First-principles data

formula	space group	theory	refractive indices for light polarised (along b)	refractive indices for light polarised (at θ = 2° from z and φ = 0° from x)	refractive indices for light polarised (at θ = 88° from z and φ = 180° from x)
monoclinic BaSrMgSi2O7	P21, no. 4	r2SCAN meta-GGA	1.657	1.659	1.679